{"compound": "CsRbNaAs", "space_group": "P63mc", "system": "at 4 GPa", "method": "r2SCAN", "remark": "doubtful: two programs disagree under PBEsol", "harmonic average of the effective mass of holes over crystal directions [mₑ]": 4.031}
{"compound": "HfAl2Ta6C6", "space_group": "Immm, #71", "method": "PET-MAD-S 1.6 (machine-learned potential)", "lowest zone-center optical phonon frequency (negative if imaginary) [cm^-1]": 97.46}
{"compound": "4Hb-tantalum(IV) sulfide", "system": "biaxially strained by +0.5% in the (0001) plane", "method": "LDA", "density of states within about 0.4 eV of the Fermi energy [states/eV per atom]": 0.533}
{"compound": "Pd6NiAl2", "space_group": "Fmmm, #69", "method": "r2SCAN", "mean atomic volume [Å³/atom]": 14}